DFT results

Ni5Co4Mo3 [P4/mmm]
functional: vdW-DF2
computed E_g: 0.00 eV

PdCo2CrN [P4/mmm]
functional: PBEsol+SOC
average DOS within approximately ±0.2 eV of the Fermi level: 1.182 states/eV per atom
max. atomic spin moment m_s: 2.030 μ_B
largest orbital moment magnitude on any atom: 0.024 μ_B